| formula | system | method | remark | log10 of the rate constant of crossing the barrier in s⁻¹ (from the adsorbed state, 25 °C) | log10 of the rate constant of crossing the barrier in s⁻¹ (from the adsorbed state, 250 °C) | log10 of the rate constant of crossing the barrier in s⁻¹ (from the adsorbed state, 600 °C) |
|---|---|---|---|---|---|---|
| α-cristobalite SiO2(101) with 4.9 single silanols per nm² | etch step (*O)3SiF + HF(g) + H2O(g) → (*O)2SiF2 + *OH + H2O(g) (HF breaking the Si-O back bond, with H2O as the proton's relay; biaxially strained by -2%), 1.57 nm² cell | transition-state theory on r²SCAN+rVV10 | this method missed its lab check on barriers; the products lie above the transition state | -9.7 | -0.7 | 4.1 |